Computed values

Q: What does HISS give for a single F-for-O substitution in a low-density model of amorphous InGaZnO₄ at 5.24 g/cm³ (threefold O site in the pristine host, with Ga at 1.82 Å, Zn at 1.90 Å and In at 2.11 Å) (remark: a learned potential made the glass; not checked against measurements; one site in one model)?
A: The transition level ε(+1/-1) measured down from the CBM is -0.04 eV.